Calculated properties

PET-OMat-S (machine-learned potential) run on CuBi2VO6 (space group C2/m) finished: V/N = 13.0 Å³/atom
r2SCAN run on Nb2Co3Ni3 (space group C222, #21) finished: ΔEf = -0.13 eV/atom
r2SCAN run on TiTaAlC (space group P-6m2) finished: phonon-induced electrical resistivity parallel to the basal plane at room temperature = 17.28 μΩ·cm, phonon contribution to the c-axis resistivity at room temperature = 34.72 μΩ·cm, electron-phonon coupling constant λ = 0.211, electron mean free path at room temperature = 10.32 nm
evGW0@PBEsol run on Sc2InAlN4 (space group P2/m), +1.2% uniaxial strain along [100] finished: calculated lowest direct bandgap = 3.052 eV